Calculated properties

carbon substituting for oxygen near the interface of amorphous SiO$_2$ on amorphous InGaZnO$_4$, model 2 (distance from interface 1 into the amorphous InGaZnO$_4$: 4.0 Å) was studied in TASK (remark: one site in one model; a metastable level in HSE06; includes a wider rearrangement of the stack; the same calculation in HSE06 missed its lab check), where its (+2/+1) charge transition level above the a-InGaZnO$_4$ VBM equals 1.10 eV and its (0/-1) charge transition level above the a-InGaZnO$_4$ VBM equals 1.01 eV. Within HISS, V_O with added H near the a-Al$_2$O$_3$/a-InGaZnO$_4$ interface (distance from interface 2 into the amorphous InGaZnO$_4$: 1.6 Å) (remark: one site in one model; the glass itself may hold the carrier; the passivant doesn't stay bonded at the defect; includes a wider rearrangement of the stack; an unsure charge correction; its depth differs with its charge; the same calculation in HSE06 missed its lab check) is found to have a (+3/+1) charge transition level above the a-InGaZnO$_4$ VBM of 3.22 eV.